First-principles data

monoclinic NiAu₃₁Tl₁₅GeAs₄P₂₈ (#6)
functional: DFT (r2SCAN)
volumetric mass density: 10.09 g/cm3
energy relative to the most stable decomposition products: 28 meV/atom
energy of cohesion: 3.32 eV per atom
DOS at the Fermi level: 0.32 per eV per atom

KCuHfS3 (Cmcm)
functional: DFT (r2SCAN)
volumetric mass density: 4.89 g/cm3
energy relative to the most stable decomposition products: -74 meV/atom
energy of cohesion: 4.81 eV per atom